{"compound": "tetragonal YIn6GaN8", "space_group": "P-42m", "system": "Li_i (q = 0), 32-atom supercell", "method": "HSE06 hybrid DFT", "theoretical widest band gap in the vicinity of the Fermi level [eV]": 1.183, "theoretical highest occupied to lowest unoccupied eigenvalue gap [eV]": 0.000}
{"compound": "orthorhombic MgHgTe2", "space_group": "Pmn2_1", "system": "Ag_Hg, 1 out of 8", "method": "DFT (PBEsol)", "theoretical widest band gap in the vicinity of the Fermi level [eV]": 0.589, "theoretical highest occupied to lowest unoccupied eigenvalue gap [eV]": 0.000}
{"compound": "monoclinic CaV2O6", "space_group": "C2/m", "system": "Ta_Ca, dopant: Ta, 25%", "method": "DFT (PBEsol)", "average nearest-neighbor distance at the 6-coordinate dopant site [Å]": 1.978}
{"compound": "CoO2", "space_group": "R-3m", "system": "sheet, 1 layer", "method": "rVV10", "total magnetic moment per atom [μB per atom]": 0.33}
{"compound": "UPdIn", "space_group": "P-62m", "system": "(10-10) surface, 6.2 Å film", "method": "r2SCAN+SOC", "total magnetic moment per atom [μB per atom]": 1.01}
{"compound": "Ga3AlIn2Sb3As3", "space_group": "P1", "method": "DFT (PBEsol)", "ΔH_f [eV atom⁻¹]": -0.16}
{"compound": "trigonal Sr3HfFe2O9", "space_group": "P-3m1", "system": "Ru_Fe, 1 out of 6", "method": "PBEsol+U", "total spin magnetic moment of the cell [μ_B]": 24}
{"compound": "orthorhombic RhNiCu2Al4", "space_group": "Amm2", "method": "DFT (PBEsol)", "D(E) averaged from about 0.4 eV below to about 0.4 eV above E_F [states/eV per atom]": 0.317}
{"compound": "tetragonal BaPt4In6", "space_group": "I-42m", "system": "(001) face, d_slab = 10.0 Å", "method": "PET-MAD-S 1.6 (machine-learned potential)", "surface energy γ [J/m²]": 1.07}
{"compound": "hexagonal NbNi7", "space_group": "P-6m2", "system": "V_Ni (q = 0) (site 1 of 3), 24-atom supercell", "method": "r2SCAN meta-GGA", "average outward displacement of the defect's nearest neighbors [Å]": -0.013, "maximum host-atom displacement [Å]": 0.020}
{"compound": "tetragonal Cs2CaF4", "space_group": "I4/mmm", "system": "(001) face, d_slab = 7.4 Å", "method": "HSEsol", "IP [eV]": 7.34}
{"compound": "tetragonal Ba3VO5", "space_group": "I4/mcm", "method": "r2SCAN+D3(BJ)-ATM", "largest local spin magnetic moment μ_spin [μ_B]": 0.757}